* monoclinic Sn2PtS2Se4 (Cm, monoclinic), atomically thin sheet, 2 layers: PBE+D3(BJ) mean distance to the nearest neighbour 2.546 Å, height between the outermost atoms 8.991 Å, mean spacing of the layers 5.748 Å
* tetragonal MgHf2N3I (P4/mmm, tetragonal), (110)-oriented surface, 9.0 Å film: DFT (PBE) mean distance to the nearest neighbour 2.272 Å, distance between the film's outermost nuclei 9.431 Å, shortest distance between two atoms 2.058 Å
* CoPt3Ni2 (P4/mmm), (110) surface, 3.8 Å film: DFT (PBEsol) mean distance to the nearest neighbour 2.496 Å, distance between the film's outermost nuclei 1.856 Å, shortest distance between two atoms 2.434 Å
* hcp ruthenium (P63/mmc, hexagonal), (0001)-oriented surface, 17.0 Å film: DFT (PBEsol) mean distance to the nearest neighbour 2.600 Å, distance between the film's outermost nuclei 14.73 Å, shortest distance between two atoms 2.566 Å
* rhombohedral silver bismuth sulfide (R-3m, rhombohedral), (11-20)-oriented surface, 6.1 Å film: DFT (PBE) mean distance to the nearest neighbour 2.687 Å, distance between the film's outermost nuclei 4.025 Å, shortest distance between two atoms 2.642 Å
* ferroelectric orthorhombic zirconia, (100)-oriented surface, 7.9 Å film: DFT (PBEsol) mean distance to the nearest neighbour 2.018 Å, distance between the film's outermost nuclei 7.162 Å, shortest distance between two atoms 2.013 Å
* PbSnSe2 (R-3m), (11-20) surface, 8.5 Å film: DFT (PBEsol) mean distance to the nearest neighbour 2.786 Å, distance between the film's outermost nuclei 6.353 Å, shortest distance between two atoms 2.753 Å
* ZrP2 (Pnma), (010) surface, 3.5 Å film: DFT (PBEsol) mean distance to the nearest neighbour 2.334 Å, distance between the film's outermost nuclei 2.061 Å, shortest distance between two atoms 2.216 Å
* hexagonal ordered Ta0.5Nb0.5C (P-6m2, hexagonal), (11-20)-oriented surface, 7.3 Å film: DFT-LDA mean distance to the nearest neighbour 2.057 Å, distance between the film's outermost nuclei 5.915 Å, shortest distance between two atoms 2.000 Å
* ordered Mo0.25W0.75S2, atomically thin sheet: DFT (PBEsol) mean distance to the nearest neighbour 2.397 Å, height between the outermost atoms 3.132 Å, lattice constant a 6.290 Å, mean distance from Mo to its 6 nearest neighbours 2.397 Å, mean distance from W to its 6 nearest neighbours 2.398 Å
* NaBiS2 (Fdd2), (100) surface, 6.1 Å film: DFT (PBE) mean distance to the nearest neighbour 2.653 Å, distance between the film's outermost nuclei 4.059 Å, shortest distance between two atoms 2.510 Å
* tetragonal TaVRu2 (P4/mmm, tetragonal), (110)-oriented surface, 6.2 Å film: DFT (PBEsol) mean distance to the nearest neighbour 2.569 Å, distance between the film's outermost nuclei 4.193 Å, shortest distance between two atoms 2.501 Å